Computed values

Crystal	Space group	Theory	Result
RbLiRuO4	P6_3	r2SCAN	m_n* parallel to the (001) plane 13 m₀; electron effective mass along c 22 m₀
CsTlTcBr6	C2	r²SCAN+rVV10	a-axis electron effective mass 6.5 m₀
Ac2P3N7	C2/c	r2SCAN	conduction-band effective mass at 13° from [101] 0.72 m₀; electron effective mass along [010] 1.2 m₀; conduction-band effective mass at 14° from [10−1] 1.3 m₀
NaLi3FeH6	R-3m	r2SCAN	m_n* parallel to the (001) plane 1.0 m₀; electron effective mass along c 1.1 m₀
BaEr2NiO5	Immm	r²SCAN+U	electron effective mass along c 0.56 m₀; a-axis electron effective mass 0.81 m₀; electron effective mass along [010] 0.99 m₀
Ba2OBrF	P3m1	r²SCAN+rVV10	m_n* parallel to the (001) plane 0.45 m₀; electron effective mass along c 0.49 m₀
Li4CoHfO6	C2	r²SCAN+U	conduction-band effective mass at 6° from [101] 2.0 m₀; electron effective mass along [010] 4.3 m₀; conduction-band effective mass at 6° from [10−1] 16 m₀
C3H4N3ORbS3	P-1	r²SCAN+rVV10	electron effective mass along [10−1] 0.88 m₀; m_e* (24° from [100]) 6.3 m₀
Ca3Sn2Si4O14	C2/c	r2SCAN	m_e* (14° from [100]) 1.4 m₀; electron effective mass along [010] 1.4 m₀; effective electron mass at 14° to the ab-plane normal 2.9 m₀
Mg2AsPO7	Cm	r2SCAN	conduction-band effective mass at 7° from [10−1] 0.47 m₀; effective electron mass at 24° to the ab-plane normal 0.54 m₀; electron effective mass along [010] 0.56 m₀
BiHg4Se2Cl5	P21/c	r²SCAN+rVV10	electron effective mass along c 0.24 m₀; electron effective mass along [010] 0.64 m₀; electron effective mass perpendicular to the bc plane 1.9 m₀
C36H26N8	P-1	r²SCAN+rVV10	conduction-band effective mass at 6° from [110] 0.95 m₀; conduction-band effective mass at 17° from [1−10] 2.1 m₀; effective mass of electrons along the ab-plane normal 31 m₀
SrPb2P2	R-3m	r²SCAN+rVV10	m_n* parallel to the (001) plane 0.13 m₀; electron effective mass along c 0.47 m₀
CaCu3Ga2Ru2O12	C2/m	r2SCAN	a-axis electron effective mass 0.21 m₀; electron effective mass along [010] 1.8 m₀; effective mass of electrons along the ab-plane normal 21 m₀
LiNpO2(AsO4)	P-1	r2SCAN	conduction-band effective mass at 13° from [111] 2.2 m₀; conduction-band effective mass at 23° from [01−1] 6.4 m₀; effective mass of electrons at an angle of 11° to the normal of the (100) plane 13 m₀
Tl3As2F9	P-3m1	r2SCAN	m_n* parallel to the (001) plane 0.97 m₀; electron effective mass along c 0.89 m₀